Computed values

P6 Pt4 Sr1 in C2/c, no. 15 | HSE06 with spin–orbit coupling | ni at 600 K 2.1e+16 cm^-3 | ni at 900 K 6.4e+17 cm^-3
Ge1 O3 Sr1 in Pm3̄m, no. 221 | r2SCAN with spin–orbit coupling (remark: The undoped crystal's own electrons and holes change the coefficient by 10 μV/K or more up to 10¹⁹ per cm³ at 900 K, and the second set's often at heavier doping and lower temperature too. Those values hang on the gap, and on giving electrons and holes the same relaxation time. r2SCAN usually makes a gap too narrow. HSE06 gives these bands a gap of 2.01 eV) | undoped conductivity σ divided by scattering time τ at 600 K 0.0011 ×10¹⁸ per Ω m s | undoped conductivity σ divided by scattering time τ at 900 K 0.041 ×10¹⁸ per Ω m s
Nb2 O6 Sr1 in C2/m, no. 12, O 1s core-level photoemission | hybrid DFT (HSE06) | binding energy below the valence band edge 526.25 eV
cubic ZnO₂ | DFT (r2SCAN) | Fröhlich α (electrons) 3.51 | conduction-band polaron binding energy 196 meV | polaronic electron mass 4.4 m_0 | hole Fröhlich coupling constant 3.06 | polaron binding energy for holes 169 meV | effective mass of the hole polaron 2.5 m_0
Cu1 S7 Sn1 Tb3 in P6₃, no. 173, for T = 600 K | DFT (r2SCAN) | Λ_median of heat-carrying phonons 11 nm | v_median of heat-carrying phonons 1.9 km s⁻¹ | median lifetime of the phonons responsible for heat conduction 5.0 ps
perovskite RbMnF3 in Pm-3m | r2SCAN+U | average on-site force constant of Rb 42 N/m | average on-site force constant of Mn 167 N/m | average on-site force constant of F 73 N/m
double perovskite Ca₂MgWO₆ | DFT (r2SCAN) | average frequency weighted by the Ca partial VDOS 210 cm⁻¹ | average frequency weighted by the Mg partial VDOS 335 cm⁻¹ | average frequency weighted by the W partial VDOS 195 cm⁻¹ | average frequency weighted by the O partial VDOS 441 cm⁻¹
MgNiSnO4 in Imma | r2SCAN+U (remark: without LO-TO splitting) | highest-frequency Γ mode without LO–TO splitting 657 cm⁻¹
tetragonal SrMoO₄ | DFT (r2SCAN) | ε_inf 3.46 | vibrational part of the static dielectric constant 5.77 | refractive index n 1.86 | n_max − n_min 0.002 | reflectance in the transparent region below the gap 0.090 | electronic part of the polarisability (αel) 9.43 Å³ per formula unit [experiment: refractive index = 1.91 (at 589 nm)]
CaNiRuO6 in C2, at 600 K | r2SCAN+U | Λ_median of heat-carrying phonons 7.7 nm | v_median of heat-carrying phonons 3.1 km s⁻¹ | median lifetime of the phonons responsible for heat conduction 2.2 ps
In1 S1 in R3̄m, no. 166 | r2SCAN+rVV10 | shortest In–S distance 2.52 angstrom
Mn2 P1 S6 in P3̄1m, no. 162 | r2SCAN+rVV10 (remark: without LO-TO splitting) | highest-frequency Γ mode without LO–TO splitting 432 cm⁻¹
F5 Pd1 Rb3 in P4/mbm, no. 127, CB electrons | HSE06 with spin–orbit coupling (remark: The electrons are so heavy that they may hop rather than move in bands, which the calculation assumes) | Seebeck coefficient (1e+18 cm⁻³ doping, 600 K) -801 μV K⁻¹ | Seebeck coefficient (1e+19 cm⁻³ doping, 600 K) -603 μV K⁻¹ | Seebeck coefficient (1e+20 cm⁻³ doping, 600 K) -404 μV K⁻¹ | Seebeck coefficient (1e+21 cm⁻³ doping, 600 K) -198 μV K⁻¹
Au1 O8 Rb1 Se2 in C2/m, no. 12, CB electrons | r2SCAN with spin–orbit coupling | maximum power factor divided by relaxation time at 300 K 22 ×10¹⁰ W/(m K² s) | maximum power factor divided by relaxation time at 600 K 31 ×10¹⁰ W/(m K² s) | maximum power factor divided by relaxation time at 900 K 37 ×10¹⁰ W/(m K² s)
Cr1 Nb1 O4 in C2/m, no. 12, for T = 600 K | r2SCAN+U | κ_lat 9.7 W/mK | isotopically pure lattice thermal conductivity 9.7 W/mK | phonon thermal conductivity κph in grains of size 100 nm 6.6 W/mK | lattice contribution to the thermal diffusivity 3.2 mm²/s | constant-volume heat capacity 3.01 MJ/(m³ K) | mode-heat-capacity-weighted average anharmonic linewidth as a percentage of frequency 2.3
F6 Li2 Ru1 in P4₂/mnm, no. 136 | DFT (r2SCAN) | ω_max 664 cm⁻¹ | highest long-wavelength LO phonon frequency ωLO 662 cm⁻¹ | DOS-weighted average phonon frequency ωav 317 cm⁻¹ | first-moment Debye temperature 608 K | widest phononic band gap 60 cm⁻¹ | vibrational zero-point energy 59.0 meV atom⁻¹
Al2 O12 Se3 in R3̄, no. 148 | DFT (r2SCAN) | r.m.s. amplitude of thermal vibration of Al along the c-axis at T = 298 K 0.075 angstrom | rms thermal displacement of Al atoms normal to the c axis at 298 K 0.073 angstrom | r.m.s. amplitude of thermal vibration of Se along the c-axis at T = 298 K 0.073 angstrom | rms thermal displacement of Se atoms normal to the c axis at 298 K 0.067 angstrom | r.m.s. amplitude of thermal vibration of O along the c-axis at T = 298 K 0.108 angstrom | rms thermal displacement of O atoms normal to the c axis at 298 K 0.101 angstrom
Hg4BeSe5 in I-4, electrons | r2SCAN with spin–orbit coupling (remark: The undoped crystal's own electrons and holes change the coefficient by 10 μV/K or more up to 10¹⁸ per cm³ at 600 K and up to 10¹⁹ at 900 K, and the second set's often at heavier doping and lower temperature too. Those values hang on the gap, and on giving electrons and holes the same relaxation time. r2SCAN usually makes a gap too narrow. HSE06 gives these bands a gap of 0.50 eV) | Seebeck coefficient (1e+18 cm⁻³ doping, 600 K) -101 μV K⁻¹ | Seebeck coefficient (1e+19 cm⁻³ doping, 600 K) -81 μV K⁻¹
Bi2 Cu1 S5 Sc1 in Cmc2₁, no. 36, CB electrons | r2SCAN with spin–orbit coupling (remark: The undoped crystal's own electrons and holes change the coefficient by 10 μV/K or more up to 10¹⁹ per cm³ at 900 K, and the second set's often at heavier doping and lower temperature too. Those values hang on the gap, and on giving electrons and holes the same relaxation time. r2SCAN usually makes a gap too narrow. HSE06 gives these bands a gap of 1.32 eV) | maximum power factor divided by relaxation time at 300 K 9.3 ×10¹⁰ W/(m K² s) | maximum power factor divided by relaxation time at 600 K 20 ×10¹⁰ W/(m K² s) | maximum power factor divided by relaxation time at 900 K 24 ×10¹⁰ W/(m K² s)
Ga1 Mo1 O6 Sb1 in P4₂nm, no. 102 | r2SCAN and HSE06 | static relative permittivity 15.0
Mo1 O5 V1 in Cm, no. 8, for T = 600 K | r2SCAN+U | force from third-order IFCs as % of that from second-order IFCs at classical thermal displacements 22 | percentage share of four-phonon interactions in the scattering of heat-conducting phonons 17 | tunnelling contribution as a percentage of thermal conductivity 15
B1 C1 Ni1 Zr1 in P4/nmm, no. 129 | DFT (r2SCAN) | resistivity at 300 K with current parallel to a 33 micro-ohm cm | electrical resistivity along the c axis at 300 K 20 micro-ohm cm
SrPS4 in P-1 | r2SCAN+rVV10 (remark: without LO-TO splitting) | highest-frequency Γ mode without LO–TO splitting 621 cm⁻¹
F4 Ga1 Sn1 in C2/m, no. 12, CB electrons | r2SCAN with spin–orbit coupling | Seebeck coefficient (1e+18 cm⁻³ doping, 900 K) -715 μV K⁻¹ | Seebeck coefficient (1e+19 cm⁻³ doping, 900 K) -517 μV K⁻¹ | Seebeck coefficient (1e+20 cm⁻³ doping, 900 K) -321 μV K⁻¹ | Seebeck coefficient (1e+21 cm⁻³ doping, 900 K) -139 μV K⁻¹
Ni4 Sb4 Ti3 in I4̄2m, no. 121 | DFT (r2SCAN) | largest longitudinal piezoelectric stress constant 0.45 C m⁻² | largest longitudinal piezoelectric charge coefficient 3.2 pC/N | largest shear piezoelectric strain coefficient 5.6 pC/N | unsigned hydrostatic piezo coefficient dh 0.0 pC/N | largest longitudinal piezoelectric voltage constant 14.2 mV m/N | highest thickness coupling coefficient k_t² 0.4 %
ZnBeS2 in P-4m2 | DFT (r2SCAN) | elastic constant C11 161 GPa | elastic constant C12 33.1 GPa | elastic constant C13 66.3 GPa | elastic constant C33 136 GPa | elastic constant C44 63.0 GPa | elastic constant C66 32.7 GPa
S2 Te1 Zr1 in P2₁/m, no. 11 | r2SCAN+rVV10 | average frequency weighted by the Zr partial VDOS 175 cm⁻¹ | average frequency weighted by the Te partial VDOS 105 cm⁻¹ | average frequency weighted by the S partial VDOS 251 cm⁻¹
C4 Ca1 Mn3 O12 in R32, no. 155 | hybrid DFT (HSE06) | ε_inf 2.88 | refractive index n 1.70 | n_max − n_min 0.194 | reflectance in the transparent region below the gap 0.067 | electronic part of the polarisability (αel) 20.3 Å³ per formula unit
La2Pd2O5 in P42/m, electrons | r2SCAN with spin–orbit coupling | maximum power factor divided by relaxation time at 300 K 4.6 ×10¹⁰ W/(m K² s) | maximum power factor divided by relaxation time at 600 K 13 ×10¹⁰ W/(m K² s) | maximum power factor divided by relaxation time at 900 K 17 ×10¹⁰ W/(m K² s)
PMCA Cu₂ZnSnS₄ | DFT (r2SCAN) | average frequency weighted by the Cu partial VDOS 114 cm⁻¹ | average frequency weighted by the Zn partial VDOS 144 cm⁻¹ | average frequency weighted by the Sn partial VDOS 141 cm⁻¹ | average frequency weighted by the S partial VDOS 267 cm⁻¹
B1 Mg2 N3 Zn1 in P6₃/mmc, no. 194 | DFT (r2SCAN) (remark: without LO-TO splitting) | highest-frequency Γ mode without LO–TO splitting 1868 cm⁻¹
F9 Hf1 In3 in Cc, no. 9 | DFT (r2SCAN) | ferroelectric switching barrier (upper bound) 51.4 meV atom⁻¹ | upper bound on the polar well depth 51.4 meV atom⁻¹ | excess energy of the non-polar reference phase over the polar crystal 51.4 meV atom⁻¹